Calculated properties

HSE06 predicts that Sn substituting for Sb (site 3 of 5) in In2Ga4AsSb5 in P3m1 (1 in 15) has a computed E_LUMO − E_HOMO of 0.000 eV.

PBEsol gives Cu substituting for Zn in PbCd2ZnSe4 in Cm (1 in 4) a computed E_LUMO − E_HOMO of 0.000 eV.